First-principles data

Task: estimate the DD-PBE0 on HSE06 geometries result for Pd on Al's site in wurtzite AlN (P63mc) (charge +2, spin 1/2, about Cs symmetry, nucleus: Al with 4 N at 1.86 to 1.94 Å, 3.14 Å from the atom with the most spin, mean of 4 alike).
Answer: quadrupole coupling eQVzz/h of ²⁷Al 7.69 MHz and net spin on the atom (in its Voronoi cell) 0.000 electrons

Q: What does HSE06 give for the Mg_{Al}-V_{O} complex in θ-Al₂O₃ (charge 0, spin 1/2, on the O site with 3 Al at a mean 1.83 Å and the Al site with 6 O at a mean 1.93 Å, about C1 symmetry, nucleus: Al with 3 O at 1.74 to 1.78 Å, with the most spin) (remark: this charge is never the stable one)?
A: The quadrupole coupling eQVzz/h of ²⁷Al is 8.56 MHz, the field-gradient asymmetry η is 0.57, the net spin on the atom (in its Voronoi cell) is 0.456 electrons, the net s spin on the atom (in its PAW sphere) is 0.058 electrons, the net p spin on the atom (in its PAW sphere) is 0.074 electrons and the net d spin on the atom (in its PAW sphere) is 0.012 electrons.